{"compound": "Al_Ta in a stack of (001)-oriented m-HfO₂ between (001)-oriented TaN electrodes", "system": "at interface 1, in the electrode monolayer next to the oxide, with 4 N–defect and 1 O–defect bonds, 7.5×10¹³ cm⁻²", "method": "LAK", "remark": "one site in one model; includes a wider rearrangement of the stack; another form of the defect shifts it differently; only its sign was checked against measurements", "shift of the electron barrier (positive if the effective work function rises) [eV]": -0.15}
{"compound": "Ti_Hf in a stack of (001)-oriented m-HfO₂ between (001)-oriented Ti₃AlC electrodes", "system": "3.0 Å off the electrode's outermost plane at interface 1, site: 6 O, 7.5×10¹³ per cm²", "method": "HSE06", "remark": "one site in one model; another form of the defect shifts it differently; includes a false magnetism of the electrode; only its sign was checked against measurements", "shift of the electron barrier (positive if the effective work function rises) [eV]": 0.20}
{"compound": "O on N's site in a stack of monoclinic HfO2(010) between TiN(001) electrodes with 7.5 more O per nm²", "system": "in the electrode, 4.4 Å from interface 1, coordinated by 6 Ti, 9.4×10¹³ cm⁻²", "method": "LAK", "remark": "one site in one model; only its sign was checked against measurements", "shift of the electron barrier (positive if the effective work function rises) [eV]": -0.03}
{"compound": "interstitial H in a stack of amorphous Al2O3 between Mo(110) electrodes with 6.2 more O per nm²", "system": "3.3 Å inside the electrode from interface 1, 8.9×10¹³ per cm²", "method": "HSE06", "remark": "one site in one model; only its sign was checked against measurements", "shift of the electron barrier (positive if the effective work function rises) [eV]": -0.03}
{"compound": "O_N in an amorphous-Ta₂O₅ stack with TiN(001) electrodes on both sides", "system": "in the electrode, 4.2 Å from interface 1, coordinated by 6 Ti, 8.6×10¹³ cm⁻²", "method": "LAK", "remark": "one site in one model; the oxide holds a little charge at the Fermi level; only its sign was checked against measurements", "shift of the electron barrier (positive if the effective work function rises) [eV]": 0.02}